Computed values

When a bilayer of GaSe-type Ga2SeTe (Te-Ga-Ga-Se from the bottom) on SnSe2 in AbC CbbC stacking (sites lettered from the bottom, anions in capitals, strained to a common lattice) is calculated with HSE06-D3(BJ) on r2SCAN+rVV10 geometries (remark: not checked against measurements; sensitive to the layer spacing, which this method didn't relax), the energy relative to AbC AccA stacking is 148.25 meV per unit cell.
We ran optB88-vdW//rev-vdW-DF2 on the reaction Cu(P(CH3)3)(Cp)* → Cu(P(CH3)3)* + (Cp)* on Al-terminated θ-CuAl2(001) precovered with 6.0 C2H5 per nm² (cell cross-section 1.83 nm^2) (remark: the same calculation in rev-vdW-DF2 missed its lab check on clean surfaces' barriers; the saddle has no imaginary mode on a rigid slab; the surface itself rearranges; the layer rearranges into a higher form than its reference, and a lower one may exist; the search may have missed a lower arrangement of the layer; getting through the layer probably has a higher barrier; it binds differently on the clean surface) and found that its transition-state destabilization relative to the clean surface, both energies referenced to the gas (positive = less stable) is 3.21 eV.